Calculated properties

compound	symmetry	case	method	result
C10H10Cl6N2Os	Ibam	189Os Mössbauer spectrum	r2SCAN+rVV10	isomer shift against a source of ¹⁸⁹Ir (Os) 0.94 mm/s
Sc4Au2ZnGa intermetallic	R-3m	-	r2SCAN meta-GGA	quadrupole coupling size (Ga) 3.66 MHz; highest NQR line (Ga) 1.83 MHz